{"formula": "Cu₂NiF₈", "sg": "P2₁/c, no. 14", "xc": "r2SCAN+U", "distance to the next valence band of its spin [eV]": 0.01}
{"formula": "Mg5FeO6", "sg": "C2/m", "xc": "r2SCAN+U", "distance to the next valence band of its spin [eV]": 0.97}